According to DFT-PBEsol, tetragonal ordered MgS0.5Se0.5 (space group P-4m2) (uniaxial strain ∥ [001]: -1.6%) has a volume per atom of 24.2 Å^3/atom.

At the PET-OMAD-S (machine-learned potential) level, monoclinic Hg6Sn2Se7Te (space group Pm) shows a volume per atom of 24.2 Å^3/atom.